Simulation summary

* HfZr2Nb2O10 in R-3m, under biaxial strain of +1% in the (0001) plane: SevenNet-0 (machine-learned potential) volume 11 Å³ per atom
* Zn2SSe in P3m1, +3% biaxial (0001) strain at constant perpendicular cell length: revPBE+D3 energy relative to the unstrained cell 17.35 meV/atom, mean in-plane stress, positive in tension 4.495 GPa
* IrCr2O6 in P42/mnm: PBE+U lattice constant a 4.558 Å, lattice constant c 9.191 Å
* Pb2SnCrS6 in Amm2: GGA-PBEsol density 5.085 g/cm³, mean distance to the nearest neighbour 2.349 Å, lattice constant a 8.048 Å, lattice constant b 7.248 Å, lattice constant c 8.704 Å, mean distance from the Cr site to its 4 nearest neighbours 2.084 Å